DFT results

Task: estimate the r2SCAN meta-GGA result for an O atom (neighbours Ga at 1.84 Å (which has 3 O), Ga at 1.87 Å (5 O), In at 2.10 Å (6 O); 3.12 Å from the defect) at an O vacancy (charge +1; the missing O was bonded to 1 In and 2 Ga; nearest metals Ga at 1.8 Å, Ga at 2.0 Å, In at 2.3 Å, Ga at 3.4 Å and Zn at 3.6 Å) in a-InGaZnO (In:Ga:Zn = 2:3:1) (remark: a learned potential made the glass; this form is never the stable one in HSE06).
Answer: net s spin on the atom (in its PAW sphere) 0.005 electrons and net p spin on the atom (in its PAW sphere) 0.039 electrons

Q: What does r²SCAN+rVV10 give for sphalerite-type GaN with Si occupying 12.5% of the cation sublattice and compensating vacancies occupying 4.17% of it (stress-free, one quasi-random Ga40Si6N48 cell)?
A: The effective coordination number of Ga is 3.9, the mean bond length of Ga is 1.937 Å, the effective coordination number of Si is 3.9, the mean bond length of Si is 1.761 Å, the effective coordination number of N is 3.7 and the mean bond length of N is 1.903 Å.

Q: What does transition-state theory on ωB97M-V//PBE0-D3(BJ) give for the gas-phase reaction W(NtBu)2(NMe2)2 + H2 → W(NtBu)2H(NMe2) + HNMe2 (remark: not checked against measurements)?
A: The log10 of the rate per molecule in s⁻¹ under 100 Pa of the co-reactant (200 °C) is -11.5, the log10 of the rate per molecule in s⁻¹ under 100 Pa of the co-reactant (300 °C) is -8.8 and the log10 of the rate per molecule in s⁻¹ under 100 Pa of the co-reactant (400 °C) is -6.9.

Task: estimate the LAK on r²SCAN geometries result for an O atom (bonded to 1 In, 1 Ga and 2 Zn at 1.82 to 2.17 Å) in a-InGaZnO (In:Ga:Zn = 2:1:2) (defect-free, quenched sample 1) (remark: such values missed their lab check; a learned potential made the glass).
Answer: quadrupole coupling C_Q of ¹⁷O -1.71 MHz

Task: estimate the r2SCAN meta-GGA result for Si incorporated on the Al sublattice adjacent to the Al vacancy in 2H-AlN (in the lowest form on its migration path) (remark: a rival form or path lies close; not checked against measurements).
Answer: relaxation volume (charge -2, Fermi level at the valence band top) 1.7 Å³ and relaxation volume (charge -2, Fermi level at the conduction band bottom) -11.8 Å³

Q: What does r2SCAN meta-GGA give for an In atom (bonded to 5 O; 3.97 Å from the defect) at an O vacancy (charge +2; the missing O was bonded to 3 Ga; nearest metals Ga at 1.9 Å, Ga at 1.9 Å, Ga at 2.4 Å, Zn at 2.7 Å and Zn at 3.1 Å) in a-InGaZnO (In:Ga:Zn = 1:3:2) (remark: such values missed their lab check, which had only other elements; a learned potential made the glass)?
A: The quadrupole coupling C_Q of ¹¹⁵In is -136 MHz and the field-gradient asymmetry η is 0.81.

Task: estimate the r²SCAN-D4/SMD//B3LYP-D4 result for the aqueous cleavage of the Si-O bond of Si(OH)2F-OSi(OH)3 (a cluster model of SiO2) by water (helped by H2SO4) (3 further explicit waters, etchant at 1 mol/L, its parts already together, associative path) (remark: this method missed its lab check).
Answer: Gibbs energy of the third intermediate relative to the separated reactants (adduct, 25 °C) 47.7 kJ/mol, Gibbs energy of the fourth transition state relative to the separated reactants (Si-O breaks, 25 °C) 52.3 kJ/mol and Gibbs energy of the product complex relative to the separated reactants (25 °C) 22.3 kJ/mol

Q: What does r²SCAN+rVV10 give for (benzene)(1,3-cyclohexadiene)ruthenium adsorbed on a full inhibitor layer of acetic acid (bound by AcOH + OH* → C2H3O2* + H2O; 3.4 per nm²) on a-SiO2 with an OH site density of 4.1 sites/nm² (1.45 nm² cell) (remark: one patch of a glass that a learned potential made; the slab has a lower form)?
A: The shortest distance from the molecule's H to the surface's Si is 2.95 Å, the height of the precursor's Ru above the undisturbed layer's top heavy atom is 0.5 Å and the net Bader charge of the adsorbed molecule is 0.02 e.